First-principles data

[TM] GaCuZr₄ in No. 97: density of states N(E) averaged over approximately EF ± 0.2 eV = 1.021 states/eV per atom
[r2SCAN+SOC] Sn₂AlYMg in No. 156, at the lattice parameters of MgYAlGe₂: density of states N(E) averaged over approximately EF ± 0.2 eV = 0.161 states/eV per atom
[r2SCAN+D3(BJ)] RuWVTa in No. 99, -4.5% strain along the [110] axis, no transverse cell relaxation: density of states N(E) averaged over approximately EF ± 0.2 eV = 0.414 states/eV per atom, Fermi-surface average of vF = 3.953 10⁵ m/s, strain energy Es = 42.91 meV/atom, applied uniaxial stress (σ > 0 for tension) = -21.13 GPa
[HSE06 hybrid DFT] SnScMg₂ in No. 123, at a pressure of 2 GPa: density of states N(E) averaged over approximately EF ± 0.2 eV = 0.287 states/eV per atom, Fermi-surface average of vF = 8.121 10⁵ m/s
[DFT-LDA] Al₃NiRu₂ in No. 65: density of states N(E) averaged over approximately EF ± 0.2 eV = 0.264 states/eV per atom
[LDA (VWN)] Au₂Ag₂Sr in No. 139: density of states N(E) averaged over approximately EF ± 0.2 eV = 0.397 states/eV per atom
[DFT-LDA] TiV5 in C2/m: density of states N(E) averaged over approximately EF ± 0.2 eV = 1.766 states/eV per atom
[HSE06 hybrid DFT] ZnLi₃ in No. 194: density of states N(E) averaged over approximately EF ± 0.2 eV = 0.337 states/eV per atom
[HSE06 hybrid DFT] AuRhMg₄ in No. 123: density of states N(E) averaged over approximately EF ± 0.2 eV = 0.250 states/eV per atom
[WC] WV in No. 227, +1.5% biaxial strain in (111), no Poisson relaxation: density of states N(E) averaged over approximately EF ± 0.2 eV = 0.958 states/eV per atom, Fermi-surface average of vF = 4.852 10⁵ m/s
[r2SCAN+SOC] Zr4Cu in I4/mmm: density of states N(E) averaged over approximately EF ± 0.2 eV = 0.854 states/eV per atom
[rVV10] Hf₂IClBr₄ in No. 6: density of states N(E) averaged over approximately EF ± 0.2 eV = 0.462 states/eV per atom, modulus of rigidity (Hill average) = 9.97 GPa, Hill-averaged Young's modulus = 25.29 GPa, Poisson's ratio (Hill) = 0.268
[r2SCAN meta-GGA] Bi₂In₂NiAg in No. 22: density of states N(E) averaged over approximately EF ± 0.2 eV = 0.451 states/eV per atom
[optB88-vdW] MoNbN in No. 157: density of states N(E) averaged over approximately EF ± 0.2 eV = 0.670 states/eV per atom
[rVV10] TaSn₂S₃Te₃ in No. 156: density of states N(E) averaged over approximately EF ± 0.2 eV = 0.590 states/eV per atom, modulus of rigidity (Hill average) = 13.75 GPa, Hill-averaged Young's modulus = 36.48 GPa, elastic stiffness constant C11 = 73.24 GPa, elastic stiffness constant C12 = 33.38 GPa, elastic stiffness constant C13 = 19.24 GPa
[DFT-LDA] full-Heusler AlCo₂Mn, +2.4% (111) biaxial strain: density of states N(E) averaged over approximately EF ± 0.2 eV = 0.571 states/eV per atom, Fermi-surface average of vF = 1.624 10⁵ m/s, spin polarization ratio near the Fermi energy = 65.62 %, largest atomic spin magnetic moment = 2.858 μ_B, strain energy Es = 19.48 meV/atom, ⟨σ∥⟩ (tension positive) = 11.44 GPa
[r2SCAN meta-GGA] HfTi4Mn in C2/m, -1.2% biaxial strain in the (001) plane: density of states N(E) averaged over approximately EF ± 0.2 eV = 0.734 states/eV per atom, strain energy Es = 3.977 meV/atom, ⟨σ∥⟩ (tension positive) = -3.275 GPa
[optB86b-vdW] Hf2NbCN in R3m: density of states N(E) averaged over approximately EF ± 0.2 eV = 0.286 states/eV per atom
[optB88-vdW] Ga₂Sc in No. 191: density of states N(E) averaged over approximately EF ± 0.2 eV = 0.422 states/eV per atom, Fermi-surface average of vF = 5.502 10⁵ m/s
[AM05+SOC] InNi₂Sc in No. 225: density of states N(E) averaged over approximately EF ± 0.2 eV = 0.609 states/eV per atom, Fermi-surface average of vF = 4.886 10⁵ m/s
[DFT (PBEsol)] Pd₂Nb₃ in No. 139, +3% biaxial strain in (001), no Poisson relaxation: density of states N(E) averaged over approximately EF ± 0.2 eV = 0.862 states/eV per atom, strain energy Es = 40.02 meV/atom, ⟨σ∥⟩ (tension positive) = 12.25 GPa
[DFT (PBEsol)] ScZrV2Bi2 in I4mm: density of states N(E) averaged over approximately EF ± 0.2 eV = 0.708 states/eV per atom, modulus of rigidity (Hill average) = 38.24 GPa, Hill-averaged Young's modulus = 102.2 GPa, elastic stiffness constant C11 = 128.7 GPa, elastic stiffness constant C12 = 77.88 GPa, elastic stiffness constant C13 = 90.27 GPa
[r2SCAN+D3(BJ)] SnTiS₃Se in No. 6, at a pressure of 2 GPa: density of states N(E) averaged over approximately EF ± 0.2 eV = 0.151 states/eV per atom
[HSE06 hybrid DFT] tantalum monoboride in No. 63: density of states N(E) averaged over approximately EF ± 0.2 eV = 0.188 states/eV per atom, Fermi-surface average of vF = 7.339 10⁵ m/s
[WC] HfAl₂N in No. 71: density of states N(E) averaged over approximately EF ± 0.2 eV = 0.244 states/eV per atom, Fermi-surface average of vF = 6.149 10⁵ m/s
[HSEsol+SOC] WTi₃ in No. 223: density of states N(E) averaged over approximately EF ± 0.2 eV = 1.478 states/eV per atom
[HSE06 hybrid DFT] HfSe in No. 194: density of states N(E) averaged over approximately EF ± 0.2 eV = 0.258 states/eV per atom, Fermi-surface average of vF = 4.969 10⁵ m/s
[HSE06 hybrid DFT] InScLa₂O in No. 123: density of states N(E) averaged over approximately EF ± 0.2 eV = 0.707 states/eV per atom
[PBEsol+SOC] CuAgHf₄ in No. 123: density of states N(E) averaged over approximately EF ± 0.2 eV = 0.516 states/eV per atom
[revTPSS] Sn₂AuAg₂ in No. 156, at a pressure of 3 GPa (remark: doubtful: the cells may differ in a second way, such as a distortion that only some of them made, so their differences needn't come from the stated change): density of states N(E) averaged over approximately EF ± 0.2 eV = 0.359 states/eV per atom
[SCAN+rVV10] La₃Te₂S in No. 164, at a pressure of 4 GPa: density of states N(E) averaged over approximately EF ± 0.2 eV = 0.607 states/eV per atom
[r2SCAN meta-GGA] Sc3GaN in Pm-3m: density of states N(E) averaged over approximately EF ± 0.2 eV = 0.439 states/eV per atom, ħω_p (directional average) = 3.095 eV, direction-averaged ρλ = 19.37 10⁻¹⁶ Ω m²